DFT results

gaseous MoCp(OMe)2, name: (cyclopentadienyl)dimethoxomolybdenum; ωB97M-V//ωB97X-D3(BJ); GS spin multiplicity: 2
gaseous IrOCl⁻, anion of: chlorooxoiridium; ωB97M-V//ωB97X-D3(BJ) (remark: a ground state's spin is unsure); GS spin multiplicity: 2
gaseous B(SH)2⁻, anion of: bis(sulfanyl)boron; ωB97M-V//ωB97X-D3(BJ); GS spin multiplicity: 1
gaseous TiCl3(NH3)⁻, anion of: amminetrichlorotitanium; ωB97M-V//ωB97X-D3(BJ); GS spin multiplicity: 3
gaseous HfCl2(NEt2)⁺, rearranged, cation of: dichloro(diethylamido)hafnium; ωB97M-V//ωB97X-D3(BJ); GS spin multiplicity: 1
gaseous iPrCp⁺, rearranged, cation of: isopropylcyclopentadienyl radical; ωB97M-V//ωB97X-D3(BJ); GS spin multiplicity: 1
gaseous Co(OH)⁺, cation of: hydroxocobalt; ωB97M-V//ωB97X-D3(BJ); GS spin multiplicity: 4
gaseous Ag(OH); ωB97M-V//PBE0-D3(BJ); multiplicity of the most stable spin state: 1
gaseous CoHF2, name: difluorohydridocobalt; ωB97M-V//ωB97X-D3(BJ); GS spin multiplicity: 3
gaseous RuF4; ωB97M-V//ωB97X-D3(BJ); GS spin multiplicity: 5
gaseous Hf(NCO)3⁺, cation of: tris(isocyanato)hafnium; ωB97M-V//ωB97X-D3(BJ); GS spin multiplicity: 1
gaseous VOF, name: fluorooxovanadium; ωB97M-V//ωB97X-D3(BJ); GS spin multiplicity: 3
gaseous SeO(OH)⁻, anion of: hydroxooxoselenium; ωB97M-V//ωB97X-D3(BJ); GS spin multiplicity: 1
gaseous BMe(NH3), name: ammine(methyl)boron; ωB97M-V//ωB97X-D3(BJ); GS spin multiplicity: 1
gaseous WOF; ωB97M-V//PBE0-D3(BJ); ground-state spin degeneracy, 2S+1: 4
gaseous Mo(NH2)Cl4; ωB97M-V//ωB97X-D3(BJ); GS spin multiplicity: 2
gaseous MoO2Br; ωB97M-V//PBE0-D3(BJ); ground-state spin degeneracy, 2S+1: 2
gaseous Al(allyl)2⁺, cation of: bis(allyl)aluminium; ωB97M-V//ωB97X-D3(BJ); GS spin multiplicity: 1
gaseous Rh(hfac)(CO), hfac: hexafluoroacetylacetonate; ωB97M-V//ωB97X-D3(BJ); GS spin multiplicity: 1
gaseous RuCl2(CO)⁻, anion of: carbonyldichlororuthenium; ωB97M-V//ωB97X-D3(BJ); GS spin multiplicity: 2
gaseous ReBr5⁻, anion of: rhenium pentabromide; ωB97M-V//ωB97X-D3(BJ); GS spin multiplicity: 4
gaseous Fe(OAc)2⁻, rearranged, anion of: bis(acetato)iron; ωB97M-V//ωB97X-D3(BJ); GS spin multiplicity: 4
gaseous B(CO)⁺, cation of: carbonylboron; ωB97M-V//ωB97X-D3(BJ); GS spin multiplicity: 1
gaseous Bi(OMe), name: methoxobismuth; ωB97M-V//ωB97X-D3(BJ); GS spin multiplicity: 3
gaseous LaS⁻, anion of: lanthanum monosulfide; ωB97M-V//ωB97X-D3(BJ); GS spin multiplicity: 1
gaseous PdF3⁺, cation of: palladium trifluoride; ωB97M-V//ωB97X-D3(BJ) (remark: a ground state's spin is unsure); GS spin multiplicity: 1
gaseous Rh(MeCp)2⁻, anion of: bis(methylcyclopentadienyl)rhodium; ωB97M-V//ωB97X-D3(BJ) (remark: a ground state's spin is unsure); GS spin multiplicity: 3
gaseous ZrI⁻, anion of: zirconium monoiodide; ωB97M-V//ωB97X-D3(BJ); GS spin multiplicity: 3
gaseous SnI⁻, anion of: tin monoiodide; ωB97M-V//ωB97X-D3(BJ); GS spin multiplicity: 3
gaseous GaH2(OH2)⁻, in loosely held pieces, anion of: aquadihydridogallium; ωB97M-V//ωB97X-D3(BJ); GS spin multiplicity: 1
gaseous Mo(C4H6)(CO)2⁻, anion of: (butadiene)dicarbonylmolybdenum; ωB97M-V//ωB97X-D3(BJ); GS spin multiplicity: 2
gaseous MnO3⁻, anion of: manganese trioxide; ωB97M-V//ωB97X-D3(BJ); GS spin multiplicity: 1